- Ag2S (P212121): r2SCAN formation energy -0.1 eV per atom; vs expt.: Ag2S (α, orthorhombic, P21/c): formation enthalpy -32.6 kJ/mol (298 K)
- CaSiP2 (#122): r2SCAN formation energy -0.8 eV per atom
- Sr16Ge15SiO48 (Fm-3m): r2SCANh formation energy -2.5 eV per atom
- ramsdellite TiO2: HSE06 formation energy -3.1 eV per atom; vs expt.: TiO2 (phase not stated): formation enthalpy -944.7 kJ/mol, or -3.264 eV/atom (298 K)
- cubic Hf3N4 (#220): r2SCAN formation energy -1.8 eV per atom
- In4Zn7MgAg4Te16 (#82): HSEsol formation energy -0.5 eV per atom
- Sn4CaTe5 (#139): optB86b-vdW formation energy -0.6 eV per atom
- Cd3BO7P (#33): r2SCAN formation energy -2.0 eV per atom
- Hf2La2O7 pyrochlore: HSE06 formation energy -3.7 eV per atom
- WNiSr2O6 (#14): r2SCAN+U formation energy -2.6 eV per atom
- Hg2CdZnS4 (I-4): r2SCAN+rVV10 formation energy -0.5 eV per atom
- Ga3NiZr2 (#8): r2SCAN formation energy -0.7 eV per atom
- Sr3Ga3TaSi2O14 (P321): HSE06 formation energy -2.8 eV per atom
- InGd3O6 (#148): r2SCAN formation energy -3.2 eV per atom
- weberite-type Ag2NiCrF7 (Imma): r2SCAN+U formation energy -2.2 eV per atom
- Ni12ScB6 (#36): r2SCAN formation energy -0.4 eV per atom
- PbFe2O9P2 (#26): r2SCAN+U formation energy -2.1 eV per atom
- In3AgP2Te2 (#8): r2SCAN formation energy -0.3 eV per atom
- ZrSiTe (#129): rev-vdW-DF2 formation energy -0.8 eV per atom
- SrSnP2O8 (#12): r2SCAN+rVV10 formation energy -2.6 eV per atom
- NbGe32Si31 (#215): r2SCAN formation energy 0.1 eV per atom
- RuTh2 (#140), no spin: r2SCAN formation energy -0.3 eV per atom
- AgC4N3 (#46): r2SCAN+rVV10 formation energy 0.5 eV per atom
- NaMg31Ge16 (I-43m): B3LYP formation energy -0.4 eV per atom